DFT results

* O vacancy near the interface of HfO2/SiO2 on Si(001) (model 2), d = 0.0 Å into Si, interface 1: upper Si(001)/SiO2: r2SCAN (remark: one site in one model; shallow levels aren't counted) stable charge q for EV ≤ EF ≤ EC of Si 0.00 e